Calculated properties

LDA predicts that AgTl (P4/mmm) has a B_0 of 70 GPa.
r²SCAN predicts that Y5GaN6 (P-6m2) has a B_0 of 136 GPa.
LDA predicts that NbGe (Fm-3m) has a B_0 of 164 GPa.
PET-OMat-S (machine-learned potential) gives LaTl3 (Pm-3m, No. 221) (keeping the LaIn3 lattice) a B_0 of 59 GPa.
PBEsol predicts that InCl (Cmcm) has a B_0 of 22 GPa.
MACE-MPA-0 (machine-learned potential) gives MnFe3 (P2/m, No. 10) a B_0 of 117 GPa.
LDA predicts that MnMo (Pm-3m, No. 221) has a B_0 of 303 GPa.
PET-OMat-S (machine-learned potential) predicts that Sn8Ge7C (F-43m, No. 216) has a B_0 of 49 GPa.
PET-OMAD-S (machine-learned potential) gives ScAuSn (F-43m) (on the lattice of LuAuSn) a B_0 of 68 GPa.
PBE predicts that ZrAl2 (Fd-3m, No. 227) (remark: doubtful: differences from other cells or methods may come from unequal k-meshes, smearings or other settings) has a B_0 of 114 GPa.
PBE gives Mg2SnSiO6 (R3) a B_0 of 157 GPa.
In the lab, WC (P-6m2) shows a bulk modulus of 439 GPa (hexagonal). PBEsol gives hexagonal WC (P-6m2, No. 187) a B_0 of 410 GPa.